Calculated properties

| Compound | Space group | Case | Theory | Remark | Density of electronic states g(E) within roughly 0.2 eV on either side of the Fermi level [states/eV per atom] |
|---|---|---|---|---|---|
| TaMoSe₄ | Pmma | free-standing 2D crystal, 4 monolayers | DFT-PBEsol | - | 0.595 |
| La₂YSc | R3m | (112̄0) facet, 3.5-Å-thick slab | BLYP | - | 2.569 |
| Pd₇AlGe₂ | I4/mmm | (100) facet, 4.0-Å-thick slab | HISS | - | 0.304 |
| ordered W₀.₇₅Mo₀.₂₅ | I4/mmm | (100) facet, 4.5-Å-thick slab | HSE12s | doubtful | 0.728 |
| AuSn₅P₄ | I4/mmm | (001) facet, 13.8-Å-thick slab | DFT-HSE06 | - | 0.315 |
| La₂CoAg | P2₁/m | (110) facet, 10.3-Å-thick slab | DFT-r2SCAN | - | 0.730 |
| Cr₂RhN | R3m | (112̄0) facet, 8.0-Å-thick slab | DFT-HSE06 | - | 0.510 |
| Au₄InGa₂ | R3̄m | (101̄1) facet, 10.9-Å-thick slab | r2SCAN+SOC | - | 0.326 |